Simulation summary

1. amorphous In-Zn oxide (In:Zn = 5:1), In atom (bonded to 5 O; to 4 O without the defect; 3.12 Å from the defect) at interstitial H (charge -1; as H on metal; nearest metals Zn at 1.7 Å, In at 2.2 Å, In at 2.4 Å, Zn at 3.1 Å and In at 3.1 Å): HSE06 on r2SCAN geometries (remark: such values missed their lab check, which had only other elements; a learned potential made the glass; usually not the lowest form at this charge; includes a lasting rearrangement of the glass) ¹¹⁵In NQCC (C_Q) -59 MHz